KCaBiI6 (space group P312), (11-20) surface, 11.8 Å film
functional: HSE06
surface energy: 0.2 J/m2

(001)-oriented BaPt4In6 surface (space group I-42m, no. 121), 5.0-Å-thick slab
functional: HSE12
remark: doubtful: it includes the strain energy of another functional's geometry
surface energy: 1.0 J/m2